Compound; Space group; Case; Functional; Result
trigonal CuAl5; P-3m1; -; PBEsol; atomic volume 15.3 Å^3/atom
orthorhombic MoNbAg2Al4; Pmm2; under biaxial strain of -2.4% in the (100) plane; PBEsol; "a-axis length 3.961 angstrom; b 3.829 angstrom; unit-cell parameter c 8.231 angstrom; mass per unit volume 6.817 g cm⁻³; average nearest-neighbor distance ⟨d_NN⟩ 2.722 angstrom; min. Ag–1NN distance 2.681 angstrom"